DFT results

At the DFT-r2SCAN level, Sr2PdF6 (space group Cmce) shows an energy of formation of -3.30 eV per atom.

At the r2SCAN+U level, SrMnTeO6 (space group P312) shows an energy of formation of -2.06 eV per atom.

According to DFT-r2SCAN, Ba2Fe2N3 (space group Cmce) has an energy of formation of -0.57 eV per atom.

At the DFT-r2SCAN level, UPdAs2 (space group P4/nmm) shows an energy of formation of -0.81 eV per atom.

According to r2SCAN+rVV10, PtSnSe4 (space group C2/m) has an energy of formation of -0.47 eV per atom.

According to DFT-r2SCAN, BaCu(CO3)F2 (space group Pbcm) has an energy of formation of -2.32 eV per atom.

At the r2SCAN+rVV10 level, RbLaS2 (space group R-3m) shows an energy of formation of -2.19 eV per atom.

According to DFT-r2SCAN, Sc4TiN5 (space group I4/mmm) has an energy of formation of -2.12 eV per atom.

According to DFT-r2SCAN, Ba2Ag(BO3)2 (space group C2/m) has an energy of formation of -2.48 eV per atom.

At the DFT-r2SCAN level, NiPtSi2 (space group P21/m) shows an energy of formation of -0.59 eV per atom.

At the DFT-r2SCAN level, K2B2S7 (space group C2/c) shows an energy of formation of -0.77 eV per atom.

According to r2SCAN+rVV10, BiInSe2 (space group R3m) has an energy of formation of -0.41 eV per atom.